{"compound": "Be–Si pair (neutral atoms, isolated)", "system": "ΔE = E_pair − ΣE_atom, lowest electronic state identified", "method": "scalar-relativistic MP2", "remark": "not checked against measurements", "V(r = 0.6 Å) [eV]": 111.3, "V(r = 0.7 Å) [eV]": 68.87, "V(r = 0.8 Å) [eV]": 45.26, "V(r = 0.9 Å) [eV]": 31.23, "V(r = 1 Å) [eV]": 22.18, "V(r = 1.1 Å) [eV]": 15.90}
{"compound": "gas-phase dissociation TaCl4(dmp)⁺ → TaCl4 + dmp⁺ (rearranged)", "system": "dmp: 3-dimethylaminopropyl", "method": "ωB97M-V//ωB97X-D3(BJ)", "remark": "not checked against measurements; the ion is at best metastable", "0 K dissociation energy [eV]": -0.12}
{"compound": "perovskite-type SrHfO₃ with 2 Al on the Hf sublattice and 1 vacancy on the O sublattice per 8 formula units", "system": "lowest arrangement found, stress-free, space group Amm2, pseudocubic axes a ≤ b ≤ c", "method": "PBEsol on r²SCAN+rVV10 geometries", "remark": "this method missed its lab check", "electronic dielectric constant along a": 4.27, "optical dielectric constant along the b axis": 4.27, "clamped-ion dielectric constant in the c direction": 4.27}
{"compound": "an extra Na atom in amorphous La2Si2O7", "system": "Fermi level at mid-gap", "method": "r²SCAN", "remark": "not checked against measurements; a learned potential made the glass", "stable charge state q [e]": 1}
{"compound": "non-crystalline In–Ga–Zn oxide with [In]:[Ga]:[Zn] = 1:1:2", "system": "O atom (bonded to 1 In and 3 Zn; 3.09 Å from the defect) at an O vacancy holding two H (charge +2; as one H on metal and a hydroxyl; the missing O was bonded to 1 In and 3 Zn; nearest metals Zn at 2.0 Å, Zn at 2.0 Å, In at 2.1 Å, Zn at 2.4 Å and Zn at 3.6 Å)", "method": "r²SCAN", "remark": "such values missed their lab check; a learned potential made the glass", "¹⁷O QCC (C_Q) [MHz]": 1.63, "asymmetry ηQ of the quadrupole coupling tensor": 0.53}
{"compound": "the gas-phase ion-pair formation e⁻ + LaH(OMe)2 → La(OMe)2⁺ + H⁻ + e⁻", "method": "PBE0-D3(BJ)//ωB97X-D3(BJ)", "remark": "not checked against measurements", "thermodynamic threshold energy at 0 K [eV]": 6.88}
{"compound": "HfN(100) slab with Hf/N termination and a CH₃O adsorbate layer", "system": "1.03 nm² surface supercell", "method": "RPBE//rev-vdW-DF2", "remark": "not checked against measurements; the surface itself rearranges; the program warned about an electronic state", "coverage-dependent average formation energy per adsorbate, θ = 11.7 nm⁻², relative to CH₄, H₂O and H₂ in the gas phase [eV]": 0.77}
{"compound": "non-crystalline In-Zn oxide of metal composition In:Zn = 1:1", "system": "Zn atom (neighbours O at 1.95, 1.98 and 2.12 Å; H at 1.63 Å; nearest metal In at 2.95 Å; 1.63 Å from the defect) at an O vacancy holding one H (charge +1; as H on metal; the missing O was bonded to 1 In and 3 Zn; nearest metals Zn at 1.9 Å, Zn at 2.0 Å, Zn at 2.1 Å, Zn at 2.7 Å and In at 3.0 Å)", "method": "r²SCAN", "remark": "not checked against measurements; a learned potential made the glass; includes a lasting rearrangement of the glass; without the cell's charged background, about 0.2 eV higher per unit of positive charge; with the core hole its sign may differ", "initial-state Zn 1s core-level shift (CLS) from the mean Zn binding energy in the defect-free film [eV]": 0.57, "defect-induced initial-state shift in the Zn 1s binding energy of the same atom [eV]": 0.58}
{"compound": "Si–Ru pair (neutral atoms, isolated)", "system": "stationary Ru atom bombarded by Si at the stated lab energy, classical treatment, repulsive wall only, lowest state found", "method": "scalar-relativistic r²SCAN", "remark": "not checked against measurements", "Sn at 128 eV [eV Å²]": 156, "Sn at 383 eV [eV Å²]": 292, "Sn at 1278 eV [eV Å²]": 487, "Sn at 3834 eV [eV Å²]": 702}
{"compound": "gaseous MnCp(NH2)", "system": "name: amido(cyclopentadienyl)manganese", "method": "ωB97M-V//ωB97X-D3(BJ)", "change in cation energy upon geometry optimization from the neutral structure [eV]": -0.22, "anion energy change on optimisation from the neutral molecule's geometry [eV]": -0.14}
{"compound": "the reaction [NiCl2]2(g) + 4 SiHCl3(g) → Ni2Si(s) + 3 SiCl4(g) + 4 HCl(g)", "method": "r²SCAN+rVV10//rev-vdW-DF2", "remark": "this method missed its lab check, putting depositions too far uphill", "E_elec(products) − E_elec(reactants) [eV]": -2.65, "ΔrG at 200 °C, pi = 1 bar for every gas [eV]": -3.30, "ΔrG at 300 °C, pi = 1 bar for every gas [eV]": -3.42, "ΔrG at 400 °C, pi = 1 bar for every gas [eV]": -3.55}
{"compound": "an intermediate of the gas-phase ligand exchange MoO2Br2 + BH3 → MoH(O)2Br + BH2Br", "system": "singlet, with both the old and the new bonds", "method": "ωB97X-D3(BJ)", "Mo-Br bond length (bond that breaks during the reaction) [angstrom]": 2.59, "MBO(Mo–Br) for the bond broken during the reaction": 0.58, "B-H bond length (bond that breaks during the reaction) [angstrom]": 1.23, "MBO(B–H) for the bond broken during the reaction": 0.79, "distance between the Mo and H atoms that become bonded in the reaction [angstrom]": 2.17, "Mayer bond order of the new Mo–H bond made by the reaction": 0.16}
{"compound": "RuAl", "space_group": "Pm-3m", "system": "freestanding (110) thin film (t = 0.63 nm), slab of 3 atomic layers, ordered Cl adlayer (7.9 atoms/nm²) on the top surface, 300 K, transport along [001]", "method": "PBEsol on rescaled r²SCAN geometries", "remark": "not checked against measurements; functionals differ widely on its moments; the adsorbed atoms are so close that they probably repel and overlap", "ballistic Landauer conductance per width [G₀/nm]": 7.80, "ballistic conductance per unit cross-sectional area [×10¹⁵ S/m²]": 0.958, "bulk-normalized ballistic conductance per area": 0.748, "conductivity normalised by its bulk value at the same constant τ": 0.566, "ballistic conductance ratio G/G_clean (same crystallographic direction)": 0.883}
{"compound": "O vacancy close to the Si(001)/HfO₂ interface", "system": "1.0 Å into the amorphous HfO2 from interface 2, the lower (001) face of Si against HfO2, at a site bonded to 1 Hf + 1 Si", "method": "HSE", "remark": "one site in one model; a lower structure may be missing; this method missed its lab check", "effective correlation energy U_eff at charge state +1 [eV]": 0.06}
{"compound": "gaseous MnO(OH)", "system": "name: hydroxooxomanganese", "method": "ωB97X-D3(BJ)", "E_ZPE [eV]": 0.363}
{"compound": "W on In's site with added H near the interface of amorphous HfO2 on amorphous In3GaZn2O8", "system": "1.3 Å into the amorphous In3GaZn2O8 from interface 1", "method": "HSE", "remark": "one site in one model; its depth differs with its charge", "total spin moment in charge state +3 [Bohr magnetons]": 1, "maximum Hirshfeld spin moment on a single atom (W), charge state +3 [Bohr magnetons]": 0.73}
{"compound": "a Ga vacancy with added 3 H near the interface of amorphous Al2O3 on amorphous InGaZnO4", "system": "0.4 Å into the amorphous InGaZnO4 from interface 1", "method": "HISS", "remark": "one site in one model; not checked against measurements", "−ΔE for the capture of 3 free H atoms, EF at the CBM of a-InGaZnO₄ [eV]": 10.39}
{"compound": "gas-phase ion-pair formation e⁻ + IrCp(N2) → Ir(N2)⁺ + Cp⁻ + e⁻", "method": "B2GP-PLYP-D3(BJ)//ωB97X-D3(BJ)", "remark": "not checked against measurements", "thermodynamic threshold energy at 0 K [eV]": 10.17}
{"compound": "reaction ZnCl₂(py)(g) + e⁻ → ZnCl(py)(g) + Cl⁻(g)", "system": "py: pyridine", "method": "B2GP-PLYP-D3(BJ)//ωB97X-D3(BJ)", "remark": "not checked against measurements", "thermodynamic threshold energy at 0 K [eV]": 1.21}
{"compound": "first transition state in the aqueous cleavage of the Si-H bond of Si(OH)2F-H by F⁻", "system": "3 further explicit waters, etchant at 1 mol/L, associative path; at this point: Si-F forms", "method": "B3LYP-D4/C-PCM", "Si(central)–H(leaving) bond length [angstrom]": 1.465, "absolute value of the imaginary frequency [1/cm]": 137, "incipient Si–F bond length [angstrom]": 2.279, "angle between the incoming and leaving groups at the reaction center [deg]": 77}
{"compound": "aqueous-phase oxidation of SiHF₂-GeH₃ (a model cluster for SiGe) with H₂O₂ at the Si-Ge bond", "system": "3 additional explicit water molecules, 1 M etchant, stepwise oxidation", "method": "B3LYP-D4/C-PCM", "remark": "this method missed its lab check; ωB97M-V's barriers for Ge and SiGe are far above those from measured etch rates", "ΔG(lower → upper point) at T = 25 °C using the barrier-determining pair from ωB97M-V [kJ/mol]": 52.7}
{"compound": "H-terminated Ge(100)-(2×1) (one H per dimer atom) vs. a-SiO₂ (4.1 OH/nm²)", "system": "initial uptake of PCl3 with no inhibitor, partial pressure of the precursor: 10 Pa", "method": "transition-state theory on HSE06-D3(BJ)//r²SCAN+rVV10 (no better than guessing on published processes)", "remark": "r2SCAN+rVV10 missed its lab check on sticking probabilities; first steps on ideal surfaces, not a film's selectivity; one patch of a glass that a learned potential made; the limits are for a further step that takes 1 s or no time; the slab has a lower form; this approach missed its lab check on selectivity; uptake on H-terminated Ge may be too low", "lower bound on log10 of the ratio of the uptake rate on H-terminated Ge to that on SiO₂ at 400 °C": -7.2, "lower bound on log10 of the ratio of the uptake rate on H-terminated Ge to that on SiO₂ at 500 °C": -7.0, "lower bound on log10 of the ratio of the uptake rate on H-terminated Ge to that on SiO₂ at 600 °C": -7.6, "upper-bound log10 relative uptake rate on H-passivated Ge with respect to SiO₂ at 400 °C": 1.4, "upper-bound log10 relative uptake rate on H-passivated Ge with respect to SiO₂ at 500 °C": 1.2, "upper-bound log10 relative uptake rate on H-passivated Ge with respect to SiO₂ at 600 °C": 1.1}
{"compound": "gaseous Mg(OH)", "system": "name: hydroxomagnesium", "method": "ωB97M-V//ωB97X-D3(BJ)", "weight of Mg-centered 3s orbitals in the vertical-ionization hole orbital [%]": 82, "contribution from outside the free atoms' occupied shells to the orbital emptied by vertical ionisation [%]": 12, "r_rms of the orbital vacated on vertical ionisation [angstrom]": 1.8}
{"compound": "bare Ru(0001)", "system": "reaction Ru(C6H6)(chd) → C12H13Ru* + H* (by C-H scission; Ru(C6H6)(chd) = (benzene)(1,3-cyclohexadiene)ruthenium) at a full inhibitor layer of (dimethylamino)trimethylsilane (bound by SiMe3(NMe2) → SiC5H14N* + ½ H2; 1.9 per nm²), less one molecule per cell,, 1.57 nm² cell, gas at 10 Pa", "method": "transition-state theory on rev-vdW-DF2//r²SCAN+rVV10", "remark": "not checked against measurements; a higher saddle may lie on the way; with estimated vibrations", "Arrhenius activation energy referenced to the adsorbed state at 250 °C [eV]": 0.05, "base-10 logarithm of the unimolecular rate constant from the adsorbed state in s⁻¹ at 250 °C": 12.6, "log10(k_−1/s⁻¹) for the reverse step at 250 °C": 9.5, "lg of the reactive collision probability at the surface at 250 °C": 0.0}
{"compound": "LuHCl", "space_group": "R-3m", "system": "relaxed using the r2SCAN functional", "method": "r²SCAN + Boltzmann transport with a constant mean free path", "remark": "this method missed its lab check; without dispersion, so weakly bound layers or chains may lie too far apart; a component's sign depends on the scattering that is assumed; so anisotropic that a polycrystal's value can lie far from the mean; numerically unsure, as it hardly conducts in one direction", "initial slope dρ_H/dB of the ordinary Hall resistivity for B ∥ a at 295 K (negative if electron-like) [×10⁻¹⁰ m³/C]": -79.1, "low-field ordinary Hall coefficient RH at 295 K for B ∥ c [×10⁻¹⁰ m³/C]": -26.6, "directionally averaged low-field Hall coefficient R0 at T = 295 K [×10⁻¹⁰ m³/C]": -61.6}
{"compound": "free-standing h-BN monolayer with one NO molecule on it and a four-atom pore (one N and its three neighbours removed) whose 6 edge atoms are replaced by O", "method": "r²SCAN+rVV10", "remark": "r2SCAN+rVV10 missed its lab check on the few such cases measured", "saddle-point energy for passage through the sheet, referenced to the gas phase [eV]": 0.42, "adsorption energy (in its physisorption well on the way in, negative if bound) [eV]": -0.195, "adsorption energy (in its physisorption well on the way out, negative if bound) [eV]": -0.107}
{"compound": "monoclinic ZrO2", "space_group": "P21/c", "system": "Ti on Zr's site, charge -2, spin 1, about C1 symmetry, nucleus: O with 2 Zr at 1.98 to 2.08 Å and 1 Ti at 2.15 Å, 2.15 Å from the atom with the most spin", "method": "r²SCAN on HSE06 geometries", "e²qQ/h for ¹⁷O [MHz]": 0.31, "integrated spin magnetization in the atom's Voronoi volume [electrons]": 0.016}
{"compound": "the gas-phase dissociation YCp → Y + Cp", "method": "ωB97M-V//ωB97X-D3(BJ)", "remark": "not checked against measurements; a ground state's spin is unsure; an atom's spin-orbit lowering may be too small", "bond strength (BDE, 0 K) [eV]": 4.06}
{"compound": "AlSb", "system": "molybdenum interstitial (Moᵢ)", "method": "DD-RSH-CAM", "remark": "a lower state may be missing; this method missed its lab check", "minimum stable charge state [e]": 0.00}
{"compound": "Br-loss channel forming LuBr⁻ in DEA to gaseous LuBr₂", "method": "CCSD(T)//ωB97X-D3(BJ)", "remark": "not checked against measurements", "thermodynamic threshold energy at 0 K [eV]": 3.27}
{"compound": "the aqueous equilibrium [Zn(H2O)6]²⁺ + N2H4 ⇌ [Zn(N2H4)(H2O)5]²⁺ + H2O", "system": "ligand, in any protonation state: hydrazine", "method": "ωB97M-V/SMD//B3LYP-D4 with 12 explicit outer waters", "remark": "this method missed its lab check; the method's mean absolute error on like measurements is 1.8 log units", "log10 of the stability constant at 25 °C": 1.2, "ΔG°_rxn(25 °C) [kJ/mol]": -6.7}
{"compound": "aqueous species In(NCS)(H₂O)₅²⁺", "system": "octahedral, singlet, ligand bound by 1 N; ligand, in any protonation state: thiocyanate", "method": "B3LYP-D4/C-PCM with no outer waters", "bond distance R(In–N) to the ligand [angstrom]": 2.094, "shortest indium–water bond length [angstrom]": 2.218, "longest In–water bond distance [angstrom]": 2.225}